We ran WC on orthorhombic ordered W0.5Mo0.5Si2 (No. 67) and found that its near-Fermi-level density of states (DOS, window half-width ≈ 0.4 eV) is 0.118 states/eV per atom.
When orthorhombic MnCu7Sb4 (No. 38) (uniaxial strain ∥ [001]: -2%) is calculated with GGA-PBE, the near-Fermi-level density of states (DOS, window half-width ≈ 0.4 eV) is 0.395 states/eV per atom, the spin polarization near E_F is -14.70 %, the highest spin magnetic moment among all atomic sites is 3.121 Bohr magnetons, the E_strain is 2.117 meV per atom and the uniaxial tensile stress (negative in compression) is -1.972 GPa.